amorphous Si30B8O72 (borosilicate glass, 4 B : 15 Si), reaction Si-O + HF → Si-F + H-O of one molecule with one Si-O bond, attack at the Si of one SiO4 unit, 1.63 Å bond taken as typical, leaving O shared by 2 Si with a bridging angle of 126°
functional: r²SCAN+rVV10
remark: the glass is a bond-switching model
zero-point correction ΔE_ZPE for the intact molecule adjacent to the bond before reaction (vs. isolated molecule and pristine glass): 0.07 eV
ZPVE contribution to the reaction energy ΔEr (w.r.t. the gas-phase reactant and guest-free glass): 0.10 eV

intermediate in the aqueous oxidation of the Si-Si bond of Si(SiH3)F2-SiH3 (a cluster model of silicon) by H2O2 with F⁻, 3 further explicit waters, etchant at 1 mol/L, its parts already together, multistep oxidation; at this point: adduct
functional: B3LYP-D4/C-PCM
length of the Si–Si bond to the leaving group: 2.366 Å
d(Si–O) of the new bond: 1.813 Å
angle of the new bond relative to the bond to the leaving group: 87 deg

α-AlF3 (11-20) surface, reaction Al* + 3 F* + SiCl4(g) → Al vacancy + AlF2Cl(g) + SiFCl3(g) at a top Al atom (originally bonded to 5 F), A = 1.39 nm² per surface cell
functional: r²SCAN+rVV10
remark: this method missed its lab check on which materials etch
overall reaction energy, normalized per atom removed: 3.95 eV

bare W(110), C atom (bonded to H and 2 C, and to W of the surface) of intact adsorbed Ru(EtCp)2, coverage 0.88 per nm²
functional: RPBE ΔSCF on r²SCAN+rVV10 geometries
remark: its lab check passed, but had no case like this; partly dissociated, with a bond stretched by over 18%
carbon 1s electron binding energy below the Fermi level after calibration against a single experimental peak: 283.85 eV

amorphous SiO2 with 4.1×10¹⁴ OH/cm², reaction O-[C4H12NSi]* + HfCp2Cl2 → O-Hf(C5H5)2Cl* + [C4H12NSi]Cl (HfCp2Cl2 = dichlorobis(cyclopentadienyl)hafnium) at a full inhibitor layer of bis(dimethylamino)dimethylsilane (bound by SiMe2(NMe2)2 + H* → SiC4H12N* + C2H7N; 2.1 per nm²), less one molecule per cell,, slab cell with a surface area of 1.45 nm²
functional: HSE06-D3(BJ)//r²SCAN+rVV10
remark: not checked against measurements; a spectator ligand has slipped on or left its metal; one patch of a glass that a learned potential made; the reference layer relaxed to a lower form; the slab has a lower form
transition-state level, with the zero of energy at the separated reactants: 2.20 eV
ETS − EIS, with the adsorbed state as initial state (IS): 3.19 eV

bilayer of WSSe (Se-W-S from the bottom) on MoSSe (S-Mo-Se from the bottom) in AbA AcA stacking, stacking sequence read from the bottom up, capital letters denote anions, lattice-matched by strain
functional: HSE06-D3(BJ) on r²SCAN+rVV10 geometries
remark: not checked against measurements; sensitive to the layer spacing, which this method didn't relax
energy difference ΔE with respect to the AbA BaB stacking order: 129.65 meV per unit cell

the gas-phase ion-pair formation e⁻ + Sb(OH)2 → Sb(OH)⁺ + OH⁻ + e⁻
functional: B2GP-PLYP-D3(BJ)//ωB97X-D3(BJ)
remark: not checked against measurements
0 K thermochemical threshold energy: 9.56 eV

organosilicate glass (SiCOH) with one methyl group to three Si (modelled as Si30C10O55H30), reaction Si-O + H2 → Si-H + H-O of one molecule with one Si-O bond, at one 1.62 Å bond picked for a low transition state, with the attacked Si bonded to 4 O, and the leaving O to 2 Si at an angle of 122° to the bond
functional: r²SCAN+rVV10
remark: barely checked against measurements; the glass is a bond-switching model; probably about 0.2 eV too low, to judge by coupled cluster on molecules
saddle-point energy (isolated molecule + pristine glass taken as zero): 2.11 eV
activation energy relative to the molecule's lowest-energy state next to the bond: 2.20 eV

ordered Ge0.25Si0.75 (P-4m2), indium-for-silicon substitution, ordered alloy, Wyckoff 2g, site coordination 2 Si + 2 Ge, d_avg = 2.38 Å
functional: r2SCAN
remark: may be far off, from a poor partition
net atomic charge of In from Bader analysis, defect charge state 0: 0.36 e
net atomic charge of In from Bader analysis, defect charge state -1: 0.34 e

bare (10-10) surface of wurtzite ZnO, reaction MoO2Cl* → MoO2* + Cl* (further dissociation; following MoO2Cl2 → MoO2Cl* + Cl*; the grafted Mo is bonded to two O of the surface), lateral cell area of 1.34 nm²
functional: HSE06-D3(BJ)//r²SCAN+rVV10
remark: not checked against measurements
reaction barrier: 0.31 eV
reverse barrier height Eb,rev: 0.21 eV

the reaction Ta(NH2)Cl* → Ta(HCl)(NH)* on N-terminated ε-TaN(10-11)
functional: harmonic transition-state theory on rev-vdW-DF2
remark: this method missed its lab check on barriers
base-10 logarithm of the forward reaction rate constant in s⁻¹ at 200 °C: -15.7
base-10 logarithm of the forward reaction rate constant in s⁻¹ at 300 °C: -10.5
base-10 logarithm of the forward reaction rate constant in s⁻¹ at 400 °C: -6.9
decadic logarithm of the backward rate coefficient in s⁻¹ at 300 °C: 8.5

diamond-cubic Ge (Fd-3m), interstitial Na, charge +1
functional: PBEsol
remark: the host's gap nearly or wholly closes in this functional
direction-independent on-site spring constant k of sodium: 5.9 eV/Å²

metal-insulator-metal stack of monoclinic (010) ZrO2 with (001) TiN electrodes and an additional oxygen dose of 5.5 × 10¹⁴ atoms/cm², Zr atom (bonded to 6 O at 2.05 to 2.15 Å; 3.5 Å from the defect's centre; 3.4 Å into the monoclinic ZrO2(010) from the electrode's outer plane) at La on Zr's site (2.8 Å into the monoclinic ZrO2(010) from the electrode's outer plane) in a stack
functional: PBEsol ΔSCF on r²SCAN geometries
remark: atoms' shifts narrowly missed their lab check; one small model of the interface; includes a wider rearrangement of the stack; a final state screened by an electron from the metal, up to 1 eV under the poorly screened one; the oxide's binding energies are probably too high
Zr 3d core-level shift relative to the free ZrF4 molecule (solid BE from EF, molecular BE from E_vac): -9.13 eV

single hydrogen atom at an oxygen vacancy site in amorphous In-Ga-Zn oxide, cation ratio In:Ga:Zn = 2:1:1, q = +1, d(H–Ga) = 1.62 Å, d(H–In) = 2.02 Å, d_min(H···O) = 2.56 Å
functional: r2SCAN
remark: a learned potential made the glass; this method's wavenumbers just missed their lab check
highest-frequency H vibrational mode (harmonic): 1650 1/cm
H Bader charge: -0.43 e

Lu3Pt4 (R-3), crystal structure from r2SCAN
functional: HSE06
average Fermi velocity: 5.89 ×10⁵ m/s

clean (-111) surface of monoclinic HfO2, one impact of a neutral 25 eV Ar atom, incidence along the surface normal, impact parameter 0.80 Å with respect to O at 1.2 Å depth and 1.59 Å with respect to Hf at 1.2 Å depth, surface temperature 0 K, depth counted downward from the top host atom
functional: r²SCAN molecular dynamics
remark: one trajectory, not a mean
potential energy change ΔV at 218 fs along the trajectory: 9.45 eV
potential energy change ΔV at 260 fs along the trajectory: 8.72 eV

reaction Al(dmap)(CH3)* → Al(CH3)* + dmap* on Al/Ni-terminated NiAl(110), dmap: 1-dimethylamino-2-propoxide
functional: RPBE//rev-vdW-DF2
remark: this method puts whole depositions too far uphill
reaction energy at infinite separation of the adsorbed species: 0.86 eV

clean β2(2×4)-reconstructed GaAs(001), reaction GaCH3(g) → GaCH3* (adsorption of a growth species), lateral cell area of 2.55 nm²
functional: RPBE//r²SCAN+rVV10
remark: not checked against measurements; includes a rearrangement of the surface
adsorption energy Ead (more negative means stronger binding): -1.49 eV

gaseous methyltrioxorhenium (ReO3Me), O atom (bonded to Re; one of 3 alike), molecule in isolation
functional: r²SCAN+rVV10
internuclear distance of the oxygen-rhenium bond: 1.70 Å

Ta5Ge3B (P63/mcm), crystal structure from r2SCAN
functional: r²SCAN+SOC
G/A (ballistic) across (0001): 0.491 ×10¹⁵ S/m²
G/A (ballistic) across (10-10): 0.356 ×10¹⁵ S/m²
G/A (ballistic) across (11-20): 0.357 ×10¹⁵ S/m²
G/A (ballistic) across (10-11): 0.440 ×10¹⁵ S/m²

gas-phase dissociative ionization e⁻ + n-C6H14 → nBu + C2H5⁺ + 2 e⁻, parent molecule: hexane
functional: r²SCAN-D4//ωB97X-D3(BJ)
0 K thermochemical threshold energy: 11.59 eV

m-zirconium(IV) oxide, molybdenum interstitial, atoms exchanged with reservoirs of the pure elements
functional: r²SCAN with HSE06 band edges
remark: a lower state may be missing; an unsure finite-size correction; not checked against measurements
defect formation energy at mid-gap: 2.92 eV
energetically most favorable charge state, Fermi level halfway between VBM and CBM: 3 e

gaseous TaCl5(OH2), name: aquapentachlorotantalum
functional: ωB97M-V//ωB97X-D3(BJ)
remark: not checked against measurements
vertical ionization energy: 10.80 eV
adiabatic ionization energy: 9.83 eV
vertical first electron affinity: 2.21 eV
adiabatic electron affinity: 2.57 eV
negative-ion vertical detachment energy: 2.96 eV

Lu2NiSn6 (Cmmm), crystal structure from r2SCAN, cell edges a, c, b in order of increasing length
functional: r2SCAN
ρλ along the a axis at constant λ: 13.2 ×10⁻¹⁶ Ω m²
product of bulk resistivity and electron mean free path for current along b, with constant mean free path: 41.0 ×10⁻¹⁶ Ω m²
ρλ along the c axis at constant λ: 16.5 ×10⁻¹⁶ Ω m²
ρ·λ (constant-MFP model, with ρ taken as 3/Tr σ): 18.7 ×10⁻¹⁶ Ω m²

gas-phase dissociative ionization e⁻ + InMe2(vinyl) → InMe(vinyl)⁺ + CH3 + 2 e⁻
functional: ωB97M-V//ωB97X-D3(BJ)
remark: not checked against measurements
0 K thermochemical threshold energy: 8.65 eV

zinc-blende GeSi (F-43m), Ni on Ge's site, ordered model, neutral
functional: r²SCAN + T-matrix and Boltzmann transport
remark: this method missed its lab check; rough, as its electronic state depends on the k-points; the real, disordered material conducts heat much less well
defect density required to reduce the lattice thermal conductivity by 10% at 300 K: 3.9e+17 cm⁻³
defect density required to reduce the lattice thermal conductivity by 50% at 300 K: 1.1e+19 cm⁻³

MoO((CH3)3CN) adsorbed on the Mo (321) facet
functional: rev-vdW-DF2
molybdenum–oxygen bond length in the adsorbate: 2.01 Å

AlH2 on the Al-terminated (110) surface of Al3Ti
functional: RPBE//rev-vdW-DF2
remark: the same calculation in rev-vdW-DF2 missed its lab check
ΔEf vs. Al(s) and H2(g): -0.16 eV

amorphous In-Ga-Zn-O (In:Ga:Zn = 4:1:1), O atom (bonded to 3 In and 1 Ga; 3.23 Å from the defect) at an O vacancy (charge 0; the missing O was bonded to 3 In and 1 Zn; nearest metals In at 1.9 Å, In at 2.0 Å, In at 2.4 Å, Zn at 2.7 Å and Ga at 3.6 Å)
functional: r2SCAN
remark: such values missed their lab check; a learned potential made the glass; it may ionize in a larger cell
¹⁷O QCC (C_Q): -2.05 MHz
electric field gradient asymmetry parameter: 0.61

the sublimation Ru3(CO)12(s) → Ru3(CO)12(g), molecular crystal, space group P21/c, 4 formula units per primitive cell
functional: r²SCAN-D4//rev-vdW-DF2
remark: the same calculation in rev-vdW-DF2 missed its lab check on differences between like compounds
ΔE_sub (static, no vibrations): 117.9 kJ mol⁻¹
subl. enthalpy (298 K): 111.9 kJ mol⁻¹
D4 dispersion correction to the static sublimation energy: 80.3 kJ mol⁻¹

aqueous oxidation of the Si-Si bond of SiF-Si at a corner of a ten-atom cage cut from silicon and capped with H, as on a (111) face (a cluster model of silicon) by HO2⁻, stepwise oxidation mechanism, 3 additional explicit waters, etchant concentration 1 mol/L
functional: LC-ωPBE-D3(BJ)/SMD//B3LYP-D4
remark: this method missed its lab check; the change with temperature is unreliable
log10 k (Eyring, per bond, k in s⁻¹, 80 °C, 1 M etchant): -0.8

gas-phase reaction MoOCl → MoCl + O
functional: PBE0-D3(BJ)
remark: not checked against measurements
ΔrH(298 K): 580.0 kJ mol⁻¹
molar reaction entropy at 298 K, 1 bar: 119 J/(mol K)